DFT results

vdW-DF-cx gives CsRbI2 (#187) a V/N of 51.8 Å3/atom.

SCAN+rVV10 gives Ag2Al (#65) (remark: doubtful: it relaxed to a cell whose proportions differ from the given one's by over 8%) a V/N of 16.0 Å3/atom.